r2SCAN+D3(BJ) predicts that trigonal LaH2I [#164] (+1.8% [11-20]/[0001] shear strain) has a minimum optical phonon frequency ω_min at the Γ point (imaginary modes negative) of 34.45 cm^-1. MACE-MPA-0 (machine-learned potential) predicts that cubic In2MnCdF6 (indium manganese cadmium fluoride) [#225] (remark: not the ground state) has a minimum optical phonon frequency ω_min at the Γ point (imaginary modes negative) of -50.32 cm^-1.